First-principles data

We ran rev-vdW-DF2//r2SCAN+rVV10 on the reaction O-Ti(C5Me5)(OMe)2* + H2O → O-Ti(C5Me5)(OH)(OMe)* + MeOH (co-reactant's ligand exchange; following O-H* + Ti(C5Me5)(OMe)3 → O-Ti(C5Me5)(OMe)2* + MeOH; the grafted Ti is bonded to one O of the surface) on (101) surface of α-cristobalite SiO2 with 4.9 Q³ silanols per nm² (1.63 nm² cell) (remark: r2SCAN+rVV10 missed its lab check on barriers) and found that its reaction barrier with respect to the adsorbed initial state is 0.74 eV, its ΔETS (vs. separated reactants) is 0.06 eV, its ΔE‡_rev (adsorbed products → TS) is 0.02 eV and its overall energy barrier including desorption (largest rise from any state to a subsequent one) is 0.88 eV.